Computed values

According to RPBE on rescaled PBEsol geometries, the W impurity on the (0001) surface of Ru (P63/mmc) (unreconstructed, with the A step (close-packed, with a square microfacet), on the vicinal (01-19) surface with terraces 10.5 Å wide on average, between A and B steps in turn, one W per 8.1 Å of step, with W in place of a top-layer Ru atom in the terrace's middle) has a W magnetic moment of 0.0 Bohr magnetons.